Computed values

| Compound | Case | Method | Remark | Result |
|---|---|---|---|---|
| Si dangling bond plus S, back-bonded to two Si and one O, near the interface of a HfO₂/SiO₂ stack on Si(001) | 0.5 Å into the Si from interface 4, the lower (001) face of Si against SiO2 | HISS | one site in one model; a lower structure may be missing; the passivant also bonds to other atoms; its rebonding leaves an atom further out short of a bond; the same calculation in HSE06 missed its lab check | Fermi energy relative to the Si VBM at which charge states +1 and 0 are equally stable 0.34 eV |
| O dangling bond (backed by one Si) near the interface of SiO₂ on Si(111) | 4.2 Å into the amorphous SiO2 from interface 1 | r²SCAN | one site in one model; one charge is only metastable; the defect moves or rebonds away from this site; its rebonding leaves an atom further out short of a bond; the same calculation in HSE06 missed its lab check | Fermi energy relative to the Si VBM at which charge states +1 and 0 are equally stable -0.04 eV |
| regular Si-Si bond with added OH near the interface of Si4O5N2 on Si(001) | 1.0 Å into the Si from interface 1 | HISS | one site in one model; one charge is only metastable; a lower structure may be missing; its rebonding leaves an atom further out short of a bond; the defect moves or rebonds away from this site; the same calculation in HSE06 missed its lab check | Fermi energy relative to the Si VBM at which charge states +1 and 0 are equally stable 1.92 eV |
| Hf on Si's site near the interface of HfO2 on Si(001) | 2.7 Å into the Si from interface 2, the lower (001) face of Si against HfO2, at a site bonded to 4 Si | TASK | one site in one model; one charge is only metastable; includes a wider rearrangement of the stack; not converged with the cell's size; its depth differs with its charge | Fermi energy relative to the Si VBM at which charge states +2 and +1 are equally stable -0.23 eV |